Simulation summary

- rhombohedral PbSnS2 [R3m], N_{S} center (6-fold site), substituted fraction x = 1/14: hybrid DFT (HSE06) calculated widest gap near the Fermi level 0.504 eV, calculated gap between filled and empty levels 0.000 eV; vs measured: undoped PbSnS2 (Pnma): optical gap = 1.05 eV
- tetragonal Hf2TiGe2 [P4/mbm]: DFT (r2SCAN) volume 17.9 Å³/atom
- monoclinic ordered ZnS0.6Te0.4 [Cm], Te_{Zn} (q = 0) center (site 2 of 5), 30-atom host supercell: HISS calculated widest gap near the Fermi level 1.666 eV, calculated gap between filled and empty levels 1.666 eV
- trigonal Cr4TiSe8 [P-3m1], Bi_{Se} center (4-fold site), substituted fraction x = 1/16: DFT-LDA density of states within about 0.4 eV of the Fermi level 0.576 states/eV per atom, spin polarisation near the Fermi level 43.17 %, net spin moment of the cell 22.08 μB, largest spin moment on one atom 2.858 μB
- monoclinic MnNi4Ge [C2/m], (100)-oriented surface, 15.0 Å thick: hybrid DFT (HSE06) (remark: doubtful: it includes the strain energy of another functional's geometry) surface energy 1.59 J/m2
- face-centered cubic Au, Nb_{Au} center, substituted fraction x = 1/27: AM05 density of states within about 0.4 eV of the Fermi level 0.496 states/eV per atom
- Ga5Al3P5As3 [P1], neutral Ga vacancy (site 2 of 5), 32-atom cell: DFT-LDA (remark: doubtful: the moment doesn't fit the electron count, so bands are partly filled on this k-mesh) net spin moment of the cell 0.666 μB, largest spin moment on one atom 0.173 μB
- tetragonal Hf4NiSn [P4/mcc]: DFT (r2SCAN) formation energy -0.30 eV/atom
- PbF3 [Fm-3m], (001) surface, 18.0 Å film: mTASK calculated smallest direct gap 3.879 eV
- trigonal Ti4CuAl5 [P3m1], Zn_{Al} center (site 4 of 5), substituted fraction x = 1/20: BEEF-vdW substitution energy 0.44 eV
- orthorhombic Zn3In [Cmcm], (010)-oriented surface, 12.6 Å thick: DFT (PBEsol) density of states within about 0.2 eV of the Fermi level 0.320 states/eV per atom
- cubic MgLa2Al [Fm-3m], (110)-oriented surface, 5.4 Å thick: hybrid DFT (HSE06) density of states within about 0.2 eV of the Fermi level 1.264 states/eV per atom
- Sr2ZnTe2F2 [P-4m2], Cl substituting for F (site 2 of 2), 1 in 8: r²SCAN0 calculated widest gap near the Fermi level 3.592 eV, calculated gap between filled and empty levels 3.592 eV
- monoclinic InGaAl8As4Sb6 [Pm]: revTPSS (remark: doubtful: it includes the strain energy of another functional's geometry) energy of mixing from InAl4As2Sb3 and GaAl4As2Sb3 in the R3m structure 0.066 meV/atom
- monoclinic Ca2Ir2InSn3 [Cm], (010)-oriented surface, 4.3 Å thick: DFT-LDA density of states within about 0.2 eV of the Fermi level 0.586 states/eV per atom
- orthorhombic Ba3Rh [Cmcm], (110)-oriented surface, 12.2 Å thick: AM05 work function 0.80 eV